DFT results

We ran r2SCAN+rVV10 on Gd-doped wurtzite AlN with Gd on 16.7% of cation sites ((0001) film at +1% biaxial strain, one quasi-random Al40Gd8N48 cell) and found that its density is 4.466 g/cm³, its effective polar phonon frequency (perpendicular to c) is 577 cm-1 and its effective polar phonon frequency (along c) is 508 cm-1.
We ran transition-state theory on rev-vdW-DF2//r2SCAN+rVV10 on tricarbonyl(trimethylenemethane)ruthenium adsorbed on a full inhibitor layer of aniline (bound by aniline → C6H6N* + H*; 2.7 per nm²) on unpassivated (010)-oriented NiSi (Pnma axes, with b the smallest lattice constant) (1.13 nm² cell, gas at 10 Pa) (remark: not checked against measurements; the slab has a lower form; with estimated vibrations) and found that its log10 of the equilibrium fractional coverage by the intact molecule, ignoring reactions (250 °C) is -8.0.